Calculated properties

Y-doped rutile TiO<sub>2</sub> with 2 Y replacing Ti and 1 O vacancy per 8 formula units, most stable configuration found, fully relaxed cell, orthorhombic Imm2, parent rutile axes with a ≤ b by PBEsol on r2SCAN+rVV10 geometries (remark: not checked against measurements) => ⟨Z*<sub>aa</sub>⟩ of O -2.60 e, mean Born effective charge Z*<sub>bb</sub> of O -2.60 e, mean O Born charge Z* parallel to the c axis -2.99 e
rutile TiO2 with 1 Mg for Ti and 1 O vacancy in 16 formula units, lowest arrangement found, stress-free, space group Cm, the ideal rutile cell's axes a ≤ b by PBEsol on r2SCAN+rVV10 geometries (remark: not checked against measurements) => ⟨Z*<sub>aa</sub>⟩ of O -2.89 e, mean Born effective charge Z*<sub>bb</sub> of O -2.89 e, mean O Born charge Z* parallel to the c axis -3.55 e
a (110) superlattice of rock-salt MgO and CaO, 1 and 1 cation planes in turn, stress-free, space group P4/mmm, pseudocubic axes a ≤ b by PBEsol on r2SCAN+rVV10 geometries (remark: not checked against measurements) => ⟨Z*<sub>aa</sub>⟩ of O -2.22 e, mean Born effective charge Z*<sub>bb</sub> of O -2.22 e, mean O Born charge Z* parallel to the c axis -2.21 e
anatase-type TiO<sub>2</sub> containing 2 interstitial H and 2 Ti-site Y for every 8 formula units, lowest-energy configuration found, zero stress, space group P1, axes of the ideal anatase cell with a ≤ b by PBEsol on r2SCAN+rVV10 geometries (remark: not checked against measurements; the anatase cell is partly reconstructed) => ⟨Z*<sub>aa</sub>⟩ of O -3.04 e, mean Born effective charge Z*<sub>bb</sub> of O -2.53 e, mean O Born charge Z* parallel to the c axis -2.70 e, ⟨Z*<sub>aa</sub>⟩ of H 0.78 e, mean Born effective charge Z*<sub>bb</sub> of H 0.67 e, mean H Born charge Z* parallel to the c axis 1.01 e
SrGeO<sub>3</sub> with the perovskite structure, stress-free, space group Pm-3m, pseudocubic axes a ≤ b ≤ c by PBEsol on r2SCAN+rVV10 geometries (remark: not checked against measurements; its symmetry isn't settled) => ⟨Z*<sub>aa</sub>⟩ of O -2.38 e, mean Born effective charge Z*<sub>bb</sub> of O -2.38 e, mean O Born charge Z* parallel to the c axis -2.38 e
(001)-oriented SrTiO<sub>3</sub>/LaAlO<sub>3</sub> perovskite superlattice, alternating 1 and 1 cation layers, zero stress, space group P4bm, pseudocubic axes with a ≤ b by PBEsol on r2SCAN+rVV10 geometries (remark: not checked against measurements) => ⟨Z*<sub>aa</sub>⟩ of O -2.78 e, mean Born effective charge Z*<sub>bb</sub> of O -2.78 e, mean O Born charge Z* parallel to the c axis -2.69 e
perovskite CaTiO3, (110) film at +2% biaxial strain, space group Pna21, pseudocubic axes a ≤ b by PBEsol on r2SCAN+rVV10 geometries (remark: not checked against measurements) => ⟨Z*<sub>aa</sub>⟩ of O -3.10 e, mean Born effective charge Z*<sub>bb</sub> of O -3.10 e, mean O Born charge Z* parallel to the c axis -2.91 e
rocksalt MgO with 4 Mg replaced by Be in a supercell of 16 formula units, one quasi-random cell, (001) film clamped to the lattice of TiN, space group P1, pseudocubic axes a ≤ b by PBEsol on r2SCAN+rVV10 geometries (remark: not checked against measurements) => ⟨Z*<sub>aa</sub>⟩ of O -1.95 e, mean Born effective charge Z*<sub>bb</sub> of O -1.95 e, mean O Born charge Z* parallel to the c axis -1.94 e
Ca-doped rutile TiO<sub>2</sub> with 1 Ca replacing Ti and 1 O vacancy per 8 formula units, space group Cm, lowest-energy configuration sampled, fully relaxed at zero pressure, a ≤ b in the parent rutile frame by PBEsol on r2SCAN+rVV10 geometries (remark: not checked against measurements) => ⟨Z*<sub>aa</sub>⟩ of O -2.60 e, mean Born effective charge Z*<sub>bb</sub> of O -2.60 e, mean O Born charge Z* parallel to the c axis -2.99 e
Al-doped rutile TiO<sub>2</sub> with 2 Al replacing Ti and 1 O vacancy per 8 formula units, (101) epilayer commensurately strained on RuO<sub>2</sub>, most stable atomic arrangement identified, sp. gr. P1, crystallographic axes of ideal rutile by PBEsol on r2SCAN+rVV10 geometries (remark: not checked against measurements) => ⟨Z*<sub>aa</sub>⟩ of O -2.59 e, mean Born effective charge Z*<sub>bb</sub> of O -2.52 e, mean O Born charge Z* parallel to the c axis -3.02 e
LaAlO<sub>3</sub> with the perovskite structure, (111) film, 0% epitaxial strain, C2/c structure, pseudocubic cell with a ≤ b ≤ c by PBEsol on r2SCAN+rVV10 geometries (remark: not checked against measurements; its symmetry isn't settled) => ⟨Z*<sub>aa</sub>⟩ of O -2.43 e, mean Born effective charge Z*<sub>bb</sub> of O -2.46 e, mean O Born charge Z* parallel to the c axis -2.46 e
superlattice built from repeated rutile TiO<sub>2</sub>/HfO<sub>2</sub> (001) bilayers, 3 and 1 cation planes in turn, stress-free, space group Imma, the ideal rutile cell's axes a ≤ b by PBEsol on r2SCAN+rVV10 geometries (remark: not checked against measurements) => ⟨Z*<sub>aa</sub>⟩ of O -2.89 e, mean Born effective charge Z*<sub>bb</sub> of O -2.89 e, mean O Born charge Z* parallel to the c axis -3.50 e
anatase TiO2 with 1 Hf for Ti in 8 formula units, (001) film at +2% biaxial strain, space group P2, the ideal anatase cell's axes a ≤ b by PBEsol on r2SCAN+rVV10 geometries (remark: not checked against measurements) => ⟨Z*<sub>aa</sub>⟩ of O -3.09 e, mean Born effective charge Z*<sub>bb</sub> of O -3.09 e, mean O Born charge Z* parallel to the c axis -2.84 e
superlattice built from repeated rutile TiO<sub>2</sub>/SnO<sub>2</sub> (100) bilayers, space group P2, 3 then 3 cation planes repeated, stress-free, crystal axes of the rutile prototype by PBEsol on r2SCAN+rVV10 geometries (remark: not checked against measurements) => ⟨Z*<sub>aa</sub>⟩ of O -2.45 e, mean Born effective charge Z*<sub>bb</sub> of O -2.58 e, mean O Born charge Z* parallel to the c axis -2.78 e
perovskite-phase BaTiO<sub>3</sub> with 1 magnesium and 2 tantalum co-substituted for titanium in every 8 formula units, lowest-energy configuration found, zero stress, space group Cm, pseudocubic axes with a ≤ b ≤ c by PBEsol on r2SCAN+rVV10 geometries (remark: not checked against measurements) => ⟨Z*<sub>aa</sub>⟩ of O -2.92 e, mean Born effective charge Z*<sub>bb</sub> of O -2.88 e, mean O Born charge Z* parallel to the c axis -2.88 e
Y-doped rutile TiO<sub>2</sub> with 2 Y replacing Ti and 1 O vacancy per 8 formula units, fully strained (110) epilayer on IrO<sub>2</sub>, lowest-energy configuration sampled, SG Cm, axes as in ideal rutile, a ≤ b by PBEsol on r2SCAN+rVV10 geometries (remark: not checked against measurements; the rutile cell is partly reconstructed; for one orientation of the dopants) => ⟨Z*<sub>aa</sub>⟩ of O -2.45 e, mean Born effective charge Z*<sub>bb</sub> of O -2.66 e, mean O Born charge Z* parallel to the c axis -2.93 e
perovskite-phase SrTiO<sub>3</sub> with 1 aluminum and 1 tantalum co-substituted for titanium in every 8 formula units, min-energy config. found, stress = 0, SG Pm, axes a<sub>pc</sub> ≤ b<sub>pc</sub> ≤ c<sub>pc</sub> by PBEsol on r2SCAN+rVV10 geometries (remark: not checked against measurements) => ⟨Z*<sub>aa</sub>⟩ of O -3.02 e, mean Born effective charge Z*<sub>bb</sub> of O -3.02 e, mean O Born charge Z* parallel to the c axis -3.09 e
rutile-structured TiO<sub>2</sub> with Ti-site Ge substitution (1 in 8 f.u.), pseudomorphic (110) film on MoO<sub>2</sub>, Cm symmetry, referred to the ideal rutile axes with a ≤ b by PBEsol on r2SCAN+rVV10 geometries (remark: not checked against measurements; for one orientation of the dopants) => ⟨Z*<sub>aa</sub>⟩ of O -2.60 e, mean Born effective charge Z*<sub>bb</sub> of O -2.60 e, mean O Born charge Z* parallel to the c axis -3.46 e
PrScO<sub>3</sub> with the perovskite structure, SG Pnma, σ<sub>ij</sub> = 0, pseudocubic a ≤ b ≤ c by PBEsol on r2SCAN+rVV10 geometries (remark: not checked against measurements) => ⟨Z*<sub>aa</sub>⟩ of O -2.58 e, mean Born effective charge Z*<sub>bb</sub> of O -2.74 e, mean O Born charge Z* parallel to the c axis -2.74 e
rutile-structured TiO<sub>2</sub> with Ti-site Zr substitution (1 in 8 f.u.), epitaxial (110) film fully strained on an IrO<sub>2</sub> substrate, P1 phase, parent rutile axes a ≤ b by PBEsol on r2SCAN+rVV10 geometries (remark: not checked against measurements; for one orientation of the dopants) => ⟨Z*<sub>aa</sub>⟩ of O -3.16 e, mean Born effective charge Z*<sub>bb</sub> of O -3.16 e, mean O Born charge Z* parallel to the c axis -3.41 e
Ti- and O-deficient CaTiO<sub>3</sub> perovskite (1 V_Ti and 2 V_O in 8 formula units), stress-free P1 cell, most stable ordering found, pseudocubic frame with a ≤ b ≤ c by PBEsol on r2SCAN+rVV10 geometries (remark: not checked against measurements) => ⟨Z*<sub>aa</sub>⟩ of O -2.74 e, mean Born effective charge Z*<sub>bb</sub> of O -2.77 e, mean O Born charge Z* parallel to the c axis -2.78 e
perovskite SrTiO3, (111) film clamped to the lattice of CaRuO3, space group P-1, pseudocubic axes a ≤ b ≤ c by PBEsol on r2SCAN+rVV10 geometries (remark: not checked against measurements) => ⟨Z*<sub>aa</sub>⟩ of O -3.26 e, mean Born effective charge Z*<sub>bb</sub> of O -3.27 e, mean O Born charge Z* parallel to the c axis -3.27 e
rutile TiO2 with 2 Sn for Ti in 8 formula units, one quasi-random cell, stress-free, space group P1, the ideal rutile cell's axes a ≤ b by PBEsol on r2SCAN+rVV10 geometries (remark: not checked against measurements) => ⟨Z*<sub>aa</sub>⟩ of O -2.80 e, mean Born effective charge Z*<sub>bb</sub> of O -2.80 e, mean O Born charge Z* parallel to the c axis -3.33 e
oxygen-deficient Mg-doped rutile TiO<sub>2</sub> (2 Ti-site Mg and 2 O vacancies in 8 f.u.), lowest-energy configuration found, relaxed to zero stress, space group P1, parent rutile axes with a ≤ b by PBEsol on r2SCAN+rVV10 geometries (remark: not checked against measurements; the rutile cell is probably only metastable) => ⟨Z*<sub>aa</sub>⟩ of O -2.42 e, mean Born effective charge Z*<sub>bb</sub> of O -2.52 e, mean O Born charge Z* parallel to the c axis -2.59 e